formula	system	theory	remark	result
H-terminated Si0.5Ge0.5(100)-(2×1) with one H per dimer atom	etch step (*Si)SiF3 + HF(g) + H2O(g) → *SiH + H2O(g) + SiF4(g) (HF breaking the last Si-Si back bond, with H2O as the proton's relay; once the site has reacted with 2 HF), at the Si that starts bonded to F at 1.58, F at 1.59, F at 1.59 and Si at 2.33 Å, whose 2.33 Å bond breaks, 1.22 nm² cell	r2SCAN+rVV10	may include the relief of strain in an etched pit; one random arrangement of the alloy	Si–H distance of the newly created bond at the product geometry 1.48 Å
F-covered Si(111) with one adatom bound to each topmost Si	etch step (*Si)SiF3 + HCl(g) → *SiH + SiClF3(g) (HCl breaking the last Si-Si back bond; once the site has reacted with 2 F2), 1.15 nm² cell	r2SCAN+rVV10	an adsorbed atom starts beneath the surface; may include the relief of strain in an etched pit; other bonds change too; the product probably lies well above its usual form	Si–H distance of the newly created bond at the product geometry 1.51 Å
α-cristobalite SiO2(101) with 4.9 single silanols per nm²	reaction O-SiMe2(NMe2)* → O-SiHMe2* + MeN=CH2 (β-hydride elimination; following O-H* + SiMe2(NMe2)2 → O-SiMe2(NMe2)* + HNMe2; the grafted Si is bonded to one O of the surface), 1.63 nm² cell	r2SCAN+rVV10	-	Si-H internuclear distance across the new bond in the optimized product structure 1.49 Å